According to DFT (PBE), BiSc2N3 (bismuth scandium nitride) (Immm) has a volume of 13.4 Å³/atom. According to DFT (PBEsol), Bi substituting for Zr (next to 3 C and 3 N) in Hf2Zr2CN3 (R3m) (1 in 8) has a substitution energy of 7.07 eV. According to DFT (PBE), the (111) surface of CuAl3 (Pm-3m) (4.5 Å film) (remark: doubtful) has a density of states within about 0.2 eV of the Fermi level of 0.683 states/eV per atom. According to DFT (PBE), neutral germanium on the tin site (Ge_{Sn}) (site 2 of 2) in SnSi2Ge3 (P1) (24-atom simulation cell, with respect to the elemental phases) (remark: doubtful) has a formation energy of -0.29 eV. According to rev-vdW-DF2, a sheet of WS2 (P63/mmc) (3 layers) has a mean electron effective mass of 0.56 m_e. According to r2SCAN meta-GGA, ordered HgSe0.25Te0.75 (Cm) has a formation energy of -0.19 eV/atom. According to DFT (PBEsol), a 2D form of Sb2SeTe2 has an ionization energy of 4.95 eV. At the DFT (PBEsol) level, the (110) intermetallic CuNi surface (P4/mmm) (thickness t = 5.3 Å) shows a density of states within about 0.2 eV of the Fermi level of 1.171 states/eV per atom, a spin polarisation near the Fermi level of -74.69 % and a largest spin moment on one atom of 0.802 μB.